At the HSE06 level, In on Si's site with added H near the interface of HfO2/SiO2 on Si0.75Ge0.25(001) strained to Si (3.0 Å into the Si0.75Ge0.25 from interface 1, the upper (001) face of Si0.75Ge0.25 against SiO2) (remark: one site in one model; not checked against measurements) shows a binding energy (positive if bound) relative to interstitial H 6.6 Å into the Si0.75Ge0.25 (Fermi level at the VBM of Si0.75Ge0.25) of 0.99 eV, a binding energy (positive if bound) relative to interstitial H 6.6 Å into the Si0.75Ge0.25 (Fermi level at mid-gap of Si0.75Ge0.25) of 1.12 eV and a binding energy (positive if bound) relative to interstitial H 6.6 Å into the Si0.75Ge0.25 (Fermi level at the CBM of Si0.75Ge0.25) of 0.29 eV.